Computed values

Task: estimate the r²SCAN+rVV10 result for Cu(111) on Sr-ended SrHfO3(101) (orthorhombic perovskite structure).
Answer: separation between the metal and substrate slabs 2.43 Å

Q: What does r²SCAN+rVV10 with HSE06 band edges give for a rhombohedral Al<sub>2</sub>O<sub>3</sub> (0001)/orthorhombic SrCaGe (001) stack?
A: The valence band step from SrCaGe to Al<sub>2</sub>O<sub>3</sub> is -6.19 eV and the conduction band step from SrCaGe to Al<sub>2</sub>O<sub>3</sub> is 1.14 eV.

Q: What does r²SCAN with HSE06 band edges give for the Al<sub>2</sub>O<sub>3</sub>–Zn<sub>3</sub>Mo interface (remark: a learned potential made the glass; doubtful)?
A: The p-type barrier height is 4.47 eV.

Task: estimate the r²SCAN+rVV10 result for Cmcm V2B3(010) on Pm-3m LaZn(110).
Answer: separation work 3.22 J/m2, shortest nearest-neighbor distance across the interface 2.30 Å and ΔΦ (V<sub>2</sub>B<sub>3</sub> relative to LaZn) 1.10 eV

Task: estimate the r²SCAN+rVV10 result for Ag(001) on Pb-ended PbTiO3(100) (tetragonal perovskite structure).
Answer: separation between the metal and substrate slabs 2.70 Å

Task: estimate the r²SCAN+rVV10 with HSE06 band edges result for a cubic SiGe (110)/cubic PtP<sub>2</sub> (100) stack.
Answer: valence band step from PtP<sub>2</sub> to SiGe 0.597 eV and conduction band step from PtP<sub>2</sub> to SiGe -0.152 eV

Q: What does r²SCAN+rVV10 give for P21/m Ir4Si5(001) on P-6m2 WC(10-10), fit 3?
A: The separation work is 3.65 J/m2, the shortest nearest-neighbor distance across the interface is 1.85 Å and the ΔΦ (Ir<sub>4</sub>Si<sub>5</sub> relative to WC) is -0.336 eV.

Q: What does r²SCAN with HSE06 band edges give for the ZrO<sub>2</sub>–Hf<sub>3</sub>Bi interface (remark: a learned potential made the glass; doubtful)?
A: The p-type barrier height is 4.28 eV.

Task: estimate the r²SCAN+rVV10 result for Pm-3m LaSn3(100) on P63mc CdSe(10-10) (remark: this method failed a lab check: work of separation).
Answer: separation work 1.01 J/m2

Q: What does r²SCAN+rVV10 give for Pm-3m SrTiO3(100) on P42/nmc HfO2(001)?
A: The separation work is 1.72 J/m2, the shortest nearest-neighbor distance across the interface is 1.93 Å and the interface dipole barrier is -0.958 eV.

Task: estimate the r²SCAN+rVV10 result for a vertical MgI<sub>2</sub>/WSSe heterostructure of monolayers.
Answer: binding energy between the layers 12.4 meV/Å², separation between the two sheets 3.69 Å and interfacial dipole step ΔV -0.0720 eV

Q: What does r²SCAN+rVV10 give for the orthorhombic Ag<sub>2</sub>O<sub>3</sub> (010)/cubic GaSb (110) interface?
A: The separation work is 4.83 J/m2, the shortest nearest-neighbor distance across the interface is 1.77 Å and the interface dipole barrier is 1.77 eV.

Task: estimate the r²SCAN+rVV10 with HSE06 band edges result for a trigonal CaMg<sub>2</sub>Bi<sub>2</sub> (0001)/hexagonal CaAgP (10-10) stack.
Answer: valence band step from CaAgP to CaMg<sub>2</sub>Bi<sub>2</sub> 0.166 eV and conduction band step from CaAgP to CaMg<sub>2</sub>Bi<sub>2</sub> 0.594 eV

Task: estimate the HSE06 + spin-orbit coupling result for the Ge–AlP<sub>1−x</sub>Sb<sub>x</sub> (x = 0.3125) heterointerface grown on Ge(110) (remark: this method failed a lab check: barrier for electrons).
Answer: conduction band step from Ge to AlP<sub>0.6875</sub>Sb<sub>0.3125</sub> -0.182 eV

Q: What does r²SCAN+rVV10 give for Pm-3m NiAl(110) on P42/mnm TiO2(100)?
A: The shortest nearest-neighbor distance across the interface is 1.81 Å and the interface dipole barrier is -0.522 eV.

Q: What does HSE06 + spin-orbit coupling give for the GaAs–Al<sub>0.4375</sub>Ga<sub>0.5625</sub>As<sub>0.75</sub>P<sub>0.25</sub> heterointerface grown on GaAs(001)?
A: The conduction band step from GaAs to Al<sub>0.4375</sub>Ga<sub>0.5625</sub>As<sub>0.75</sub>P<sub>0.25</sub> is 0.253 eV, the valence band step from Al<sub>0.4375</sub>Ga<sub>0.5625</sub>As<sub>0.75</sub>P<sub>0.25</sub> to GaAs is 0.337 eV, the theoretical band gap E<sub>g</sub> of GaAs is 1.30 eV and the theoretical band gap E<sub>g</sub> of Al<sub>0.4375</sub>Ga<sub>0.5625</sub>As<sub>0.75</sub>P<sub>0.25</sub> is 1.89 eV.